Computed values

Ti5Al2Si2N10 (P-3m1, #164)
functional: r2SCAN
volume: 10.0 Å³ per atom

MgP2N4 (R-3)
functional: r²SCAN, quasi-harmonic to first order
mean linear thermal expansion at 300 K by r2SCAN: 1.9 10⁻⁶/K
mean linear thermal expansion from 300 to 1000 K by r2SCAN: 3.5 10⁻⁶/K
mean Grüneisen parameter at 300 K by r2SCAN: 0.51
thermal pressure coefficient at 300 K by r2SCAN: 1.10 MPa/K

ThK2S3 (C2/m, #12)
functional: r²SCAN+rVV10
volume: 28.6 Å³ per atom

Cu4CaP2 (P4_2/mnm, #136)
functional: r2SCAN
spin polarisation of the current, negative for the minority spin: 0.00 %
lowest plasma frequency of any direction: 2.45 eV
highest plasma frequency of any direction: 3.93 eV
resistivity times mean free path: 31.2 10⁻¹⁶ Ω m²
resistivity times mean free path, along the best axis: 19.0 10⁻¹⁶ Ω m²
resistivity times mean free path, along the worst axis: 46.0 10⁻¹⁶ Ω m²

(10-12)-oriented Cd3Mg5Ag2I18 surface (P321, #150)
functional: r²SCAN+rVV10
remark: perhaps lowered by a distortion
surface energy: 0.16 J/m²

Mg2Sb2Te5 (P-3m1, #164)
functional: HSE06
calculated band gap: 0.61 eV

LiNiAsO4 (Imma)
functional: a learned potential, Reuss's bound at 300 K, on a structure that the potential relaxed and DFT didn't
Reuss bulk modulus at 300 K by a learned potential: 144.5 GPa

SnBa2SbO6 (Fm-3m, #225)
functional: r²SCAN+rVV10, from the optical spectrum
plasma energy of the free electrons: 3.67 eV

HfRbNOF6 (P3m1, #156)
functional: HSE06
calculated band gap: 5.21 eV

Al3Co10B8 (Immm, #71)
functional: r2SCAN
bulk modulus: 238 GPa

NaMoO2 (P-1)
functional: r2SCAN
calculated least direct gap: 1.41 eV

FeF3 (P6_322, #182)
functional: r²SCAN+U
shear modulus: 44 GPa
Young's modulus: 107 GPa

Ag2KSbS4 (I-42m, #121)
functional: HSE06
highest vibration at Γ, without the longitudinal shift, in HSE06: 383 cm⁻¹
strength of the strongest infrared line in HSE06: 448 km/mol per formula unit
strength per volume of all the infrared lines in HSE06: 7.45 km/mol per Å³
share of the strongest infrared line in the strength of all, in HSE06: 29 %

(02-21)-oriented CoFe3Si4 surface (P3_1, #144)
functional: r2SCAN
surface energy: 2.24 J/m²

Li2Ti3Pd2AuIn3 (Imm2)
functional: HSEsol
electronic permittivity: 22.18
lowest optical vibration at Γ: 75 cm⁻¹
highest vibration at Γ, with the longitudinal shift: 419 cm⁻¹

ordered Ge0.75Si0.25O2 (Immm, #71)
functional: r2SCAN
shear modulus: 163 GPa
Young's modulus: 405 GPa